Computed values

r²SCAN predicts that PbPd2Sm in P63/mmc has a formation energy of -0.74 eV/atom.
PBEsol gives SnCs2Te4 in Pnma a formation energy of -0.62 eV/atom.
r²SCAN+rVV10 gives AlGeTe in P-3m1 a formation energy of -0.33 eV/atom.
r²SCAN gives AgYS2 in R-3m a formation energy of -1.52 eV/atom.
r²SCAN+rVV10 predicts that Sc11AcTe12 in C2/m (nonmagnetic calculation) has a formation energy of -1.34 eV/atom.
r²SCANh gives Ti15AuCa16O48 in P1 a formation energy of -3.33 eV/atom.
r²SCAN+rVV10 gives InGa3As4 in I-42m a formation energy of -0.41 eV/atom.
r²SCAN+rVV10 gives SrNa2TeI2 in Pmmn a formation energy of -1.63 eV/atom.
r²SCAN gives Re4IrN in P-6m2 a formation energy of -0.15 eV/atom.
r²SCAN predicts that CsLuSc2Zr2N6 in P63/mmc has a formation energy of -1.77 eV/atom.
r²SCAN+rVV10 predicts that TaAu2AgTe4 in P4/n has a formation energy of 0.04 eV/atom.
r²SCAN predicts that SnIn4Pt6Nb2Hf4Sb in C2 has a formation energy of -0.84 eV/atom.